Calculated properties

r²SCAN-D4//ωB97X-D3(BJ) run on SiClI2⁻ formation by electron attachment to gas-phase SiCl2I2 with loss of a neutral chlorine atom (remark: not checked against measurements) finished: 0 K thermochemical threshold energy = 1.30 eV
ωB97M-V//ωB97X-D3(BJ) run on the gas-phase dissociative electron attachment e⁻ + SiF3(OiPr) → SiF2(OiPr) + F⁻ (remark: not checked against measurements) finished: 0 K thermochemical threshold energy = 3.73 eV
ωB97M-V//ωB97X-D3(BJ) run on gas-phase dissociative ionization e⁻ + AuCl(PMe3) → AuCl⁺ + PMe3 + 2 e⁻ (remark: not checked against measurements) finished: 0 K thermochemical threshold energy = 13.26 eV
B2GP-PLYP-D3(BJ)//ωB97X-D3(BJ) run on electron-impact ion-pair formation from gas-phase In(O2CH) giving In⁺ + O2CH⁻ (remark: not checked against measurements) finished: 0 K thermochemical threshold energy = 6.78 eV
r²SCAN-D4//ωB97X-D3(BJ) run on the gas-phase dissociative ionization e⁻ + MeOCH2CH2OMe → CH3OCH2CH2OCH2 + H⁺ + 2 e⁻, parent molecule: 1,2-dimethoxyethane finished: 0 K thermochemical threshold energy = 17.48 eV
B2GP-PLYP-D3(BJ)//ωB97X-D3(BJ) run on gas-phase dissociative ionization e⁻ + guan → (CH3)2CHNCNCH(CH3)2 + NMe2⁺ + 2 e⁻, parent molecule: the neutral radical of the N,N'-diisopropyl-2-dimethylamidoguanidinato ligand (remark: not checked against measurements; a ground state's spin is unsure; the ion is taken intact, though it has a lower isomer) finished: 0 K thermochemical threshold energy = 9.37 eV
r²SCAN-D4//ωB97X-D3(BJ) run on gas-phase dissociative ionization e⁻ + Pt(CO)2(SMe2) → Pt(CO)2⁺ + Me2S + 2 e⁻ (remark: not checked against measurements) finished: 0 K thermochemical threshold energy = 10.21 eV
PBE0-D3(BJ)//ωB97X-D3(BJ) run on gas-phase WOF4⁺ production via e⁻ + WOF4(AsH3) → WOF4⁺ + AsH3 + 2e⁻ (remark: not checked against measurements) finished: 0 K thermochemical threshold energy = 13.05 eV
PBE0-D3(BJ)//ωB97X-D3(BJ) run on gas-phase dissociative ionization e⁻ + Pd(allyl)H → Pd(allyl)⁺ + H + 2 e⁻ (remark: not checked against measurements) finished: 0 K thermochemical threshold energy = 9.01 eV
CCSD(T)//ωB97X-D3(BJ) run on gas-phase dissociative electron attachment e⁻ + AlMe2(nPr) → AlMe2⁻ + nPr (remark: not checked against measurements) finished: 0 K thermochemical threshold energy = 2.37 eV
PBE0-D3(BJ)//ωB97X-D3(BJ) run on dissociative electron capture by gaseous LaOBr to give LaO + Br⁻ (remark: not checked against measurements) finished: 0 K thermochemical threshold energy = 1.04 eV
B2GP-PLYP-D3(BJ)//ωB97X-D3(BJ) run on gas-phase dissociative ionization e⁻ + MoO2Cl2(SMe2) → MoOCl2(SMe2) + O⁺ + 2 e⁻ (remark: not checked against measurements; a ground state's spin is unsure) finished: 0 K thermochemical threshold energy = 19.51 eV
r²SCAN-D4//ωB97X-D3(BJ) run on the gas-phase ion-pair formation e⁻ + InMe(OAc) → In(OAc)⁺ + CH3⁻ + e⁻ (remark: not checked against measurements) finished: 0 K thermochemical threshold energy = 9.44 eV
PBE0-D3(BJ)//ωB97X-D3(BJ) run on gas-phase ion-pair formation e⁻ + Si(iPr)F3 → SiF3⁻ + iPr⁺ + e⁻ (remark: not checked against measurements) finished: 0 K thermochemical threshold energy = 8.90 eV
ωB97M-V//ωB97X-D3(BJ) run on the gas-phase dissociative ionization e⁻ + SnMeI3 → SnI3 + CH3⁺ + 2 e⁻ (remark: not checked against measurements) finished: 0 K thermochemical threshold energy = 12.38 eV
ωB97M-V//ωB97X-D3(BJ) run on the gas-phase dissociative ionization e⁻ + BMeBr → BBr + CH3⁺ + 2 e⁻ (remark: not checked against measurements) finished: 0 K thermochemical threshold energy = 12.53 eV